Zn4InGaO7 [P63/mmc] (-1.2% biaxial strain in the (0001) plane) was studied in BEEF-vdW, where its V/N equals 12.3 Å^3/atom.
AlPSnS [P3m1] was studied in r²SCAN+D3(BJ), where its V/N equals 24.3 Å^3/atom.